Computed values

compound & space group & functional & density ρ [g/cm^3] & energy relative to competing phases [meV atom⁻¹] & crystal binding energy relative to isolated atoms [eV atom⁻¹] & DOS(E$_{F}$) [per eV per atom] \\
\hline
C$_{18}$MgRh$_{17}$V$_{36}$ & P$\bar{6}$m2 & r2SCAN & 7.72 & 35 & 6.08 & 0.77 \\
AgBaCa & P2$_{1}$/c & r2SCAN & 4.14 & 32 & 2.51 & 0.95 \\